Within rev-vdW-DF2, MoCl₄ on Si-terminated Mo₃Si(110) with 7.4 Cl atoms per nm² preadsorbed (simulation cell of 1.35 nm² in the surface plane) (remark: the layer rearranges into a higher form than its reference, and a lower one may exist) is found to have a shortest bond from adsorbate Mo to surface Si of 2.54 Å, a shortest bond from adsorbate Mo to surface Mo of 2.79 Å, a shortest bond from adsorbate Cl to surface Mo of 2.40 Å, a shortest bond from adsorbate Cl to surface Si of 2.30 Å and a longest Mo-Cl bond length within the adsorbate of 2.63 Å.